Simulation summary

calcium lanthanum rhodium arsenide (CaLaRh2As2) (space group Imm2) by r²SCAN → mean Bader basin volume (Ca) 13.8 Å³, mean Bader basin volume (La) 21.3 Å³, mean Bader basin volume (Rh) 23.3 Å³, mean Bader basin volume (As) 23.6 Å³
platinum phosphide (Pt3P2) (space group C2/c) by r²SCAN → mean Bader basin volume (Pt) 17.3 Å³, mean Bader basin volume (P) 13.2 Å³